Calculated properties

Crystal; Space group; System; Functional; Remark; Result
rutile tin(IV) oxide; P4₂/mnm; zirconium-on-tin substitution, q = 0; r2SCAN meta-GGA; such values missed their lab check; "ΔE_B(O 1s) relative to the perfect crystal (initial state, mean of 6 atoms 2.1 Å from the defect centre) -0.18 eV; ΔE_B(O 1s) relative to the perfect crystal (initial state, mean of 4 atoms 3.6 Å from the defect centre) 0.01 eV; ΔE_B(O 1s) relative to the perfect crystal (initial state, mean of 2 atoms 4.7 Å from the defect centre) -0.03 eV"
Bi-doped m-Hf₀.₅Zr₀.₅O₂ (P21/c), 18.8 cat% Bi, with 4.69% compensating O vacancies; -; 0 GPa, Hf₁₃Zr₁₃Bi₆O₆₁ quasirandom supercell, single configuration; HSE06 on r2SCAN+rVV10 geometries; not checked against measurements; "highest occupied state relative to that of the ferroelectric Pca2_1 phase (anion alignment) 0.10 eV; conduction band minimum relative to that of the polar Pca21 phase (aligned at the anions) -0.33 eV"
surface decomposition of SiCl₂* to SiCl* + Cl* on the Si termination of CoSi₂(111); -; -; rev-vdW-DF2; -; "TS Si···Cl distance (bond cleavage) 2.74 Å; magnitude of the TS imaginary frequency with the slab atoms held fixed 102 1/cm; net atomic Bader charges summed over the adsorbate in the transition state -0.42 e; zero-point energy correction to the forward activation energy -0.03 eV"
low-density a-InGaZnO₄ model with ρ = 4.75 g·cm⁻³; -; "O atom (bonded to 2 In and 2 Zn; 3.29 Å from the defect) at interstitial H (charge -1; as a hydroxyl; nearest metals Ga at 2.4 Å, Zn at 2.5 Å, In at 2.5 Å, Zn at 3.0 Å and In at 3.0 Å)"; r2SCAN meta-GGA; "such values missed their lab check; a learned potential made the glass; it may ionize in a larger cell; metals trap two of the electrons, and in HSE06 such forms are almost never as stable as charge +1"; "nuclear quadrupole coupling constant C_Q of ¹⁷O 2.80 MHz; asymmetry parameter η of the electric field gradient tensor 0.48"
gas-phase dissociative ionization e⁻ + styrene → C8H7⁺ (SMILES [CH]=Cc1ccccc1) (rearranged) + H + 2 e⁻; -; -; ωB97M-V//ωB97X-D3(BJ); -; thermochemical reaction threshold ΔE(0 K) 10.99 eV
the reaction Ta((CH3)3CN)(N(CH3)2)(NH2)* → Ta((CH3)3CN)(NH2)* + N(CH3)2* on N-terminated ε-TaN(10-11); -; -; harmonic transition-state theory on optB88-vdW//rev-vdW-DF2; the same calculation in rev-vdW-DF2 missed its lab check on barriers; "log10 of the rate constant of the forward reaction in s⁻¹ at 200 °C 2.3; log10 of the rate constant of the forward reaction in s⁻¹ at 300 °C 4.1; log10 of the rate constant of the forward reaction in s⁻¹ at 400 °C 5.3; lg(k_rev/s⁻¹) at 300 °C, site-normalised, unit coverages 3.0"
Zn-Hf co-doped wurtzite AlN with 16.7% Zn and 16.7% Hf on the cation sites; -; (0001) layer biaxially strained by +2%, one Al₃₂Zn₈Hf₈N₄₈ quasirandom cell, no configurational averaging; r2SCAN+rVV10; this method missed its lab check; "in-plane optical dielectric constant (perpendicular to c) 5.09; ion-clamped dielectric constant parallel to c 5.32"
reaction H₃PO₃⁺(g) → PO(OH)₂⁺(g) + H(g); -; parent molecule: phosphonic acid; ωB97M-V//ωB97X-D3(BJ); not checked against measurements; energy change on dissociation at 0 K 1.32 eV
CH₃CCHC* dissociation to CH₂CCHC* + H* at the (111) surface of nickel; -; -; RPBE//rev-vdW-DF2; -; intrinsic activation energy of the surface step, from the adsorbed reactant 0.61 eV
TiSi(210) surface reaction SiCl₃* → SiCl₂* + Cl* (Si-terminated slab, cell edges b < c < a); -; -; harmonic transition-state theory on RPBE//rev-vdW-DF2; -; "log10 of the rate constant of the forward reaction in s⁻¹ at 200 °C 11.6; log10 of the rate constant of the forward reaction in s⁻¹ at 300 °C 11.8; log10 of the rate constant of the forward reaction in s⁻¹ at 400 °C 12.0; lg(k_rev/s⁻¹) at 300 °C, site-normalised, unit coverages 11.1"
HfO₂ in the tetragonal P42/nmc structure with Ba replacing 3.12% of the cations, charge-balanced by vacancies on 1.56% of the O sites; -; +2% biaxial strain relative to the polar phase's (001) plane, lowest-energy orientation for this phase, one Hf₃₁BaO₆₃ SQS cell; DFT (PBEsol); "not checked against measurements; the tetragonal cell is distorted, and is tetragonal only on average"; "shortest pseudocubic lattice parameter 5.041 Å; pseudocubic lattice parameter b_pc, with a_pc ≤ b_pc ≤ c_pc 5.121 Å; max(a_pc, b_pc, c_pc) 5.354 Å"
monoclinic HfO2; P21/c; Fe on Hf's site, charge 0, spin 2, about C1 symmetry, nucleus: O with 1 Fe at 2.03 Å and 3 Hf at 2.18 to 2.30 Å, 2.03 Å from the atom with the most spin; PBEsol on HSE06 geometries; the ground state is unsure; "isotropic part of the ¹⁷O hyperfine tensor -3.26 MHz; axial component of the ¹⁷O hyperfine tensor, (A∥ − A_iso)/2 1.11 MHz; ¹⁷O quadrupole coupling constant -3.63 MHz; atomic spin population (Voronoi partitioning) 0.022 electrons"